Compound, Case, Functional, Remark, Log10 of the reverse rate per second (at 125 °C), Log10 of the reverse rate per second (at 400 °C)
"dangling bond on a Si atom back-bonded to three Si, near the interface between SiO2 and Si-strained Si0.75Ge0.25(001)", "0.8 Å into the Si0.75Ge0.25 from interface 2, total charge +1, reaction: Si-F → bare Si + F in a nearby bond", HSE06 + transition-state theory with a kT/h prefactor, one path at one site in one model; the products have a lower arrangement; not checked against measurements, 1.4, 6.3